Calculated properties

1. CsVS2O8 in P-3, #147, neutral oxygen vacancy (Vac_O) (2-fold site), 36-atom cell: GGA-PBEsol mean outward shift of the defect site's first shell of neighbours -0.400 Å, largest shift of a host atom 0.635 Å
2. iron hafnium fluoride Fe2HfF8 in I-42m, #121, (110) surface, 10.4 Å film: r²SCAN surface energy 0.86 J/m²